First-principles data

When monoclinic FeCa2N2 in C2/m, #12 is calculated with DFT-PBEsol (remark: not the ground state), the average distance between Fe and its 3 nearest neighbours is 1.820 angstrom.

We ran DFT-PBEsol on monoclinic FeMnCa4N4 in Cm, #8 (remark: not the ground state) and found that its average distance between Fe and its 3 nearest neighbours is 1.841 angstrom and its average distance between Mn and its 3 nearest neighbours is 1.790 angstrom.